wurtzite aluminium nitride, Be_Al-Zr_Al pair, charge state +1, C1 symmetry
functional: r²SCAN
mean separation of the defect's beryllium atom from 3 neighbouring nitrogen atoms: 1.707 Å
total spin moment m_spin: 1 Bohr magnetons